According to LDA, InGa2Al2As5 (space group Imm2) has a hole mass (harmonic mean over directions) of 0.110 m_e.